First-principles data

| Formula | System | Theory | Highest ν_harm [cm-1] |
|---|---|---|---|
| aqueous [NbOF2(OH)3]²⁻ | octahedral, singlet | B3LYP-D4/C-PCM with no outer waters | 3811 |
| C6H6N3⁺ dissolved in water | singlet, protonated at ring N ×2; ligand, in any protonation state: benzotriazole | B3LYP-D4/C-PCM with no outer waters | 3548 |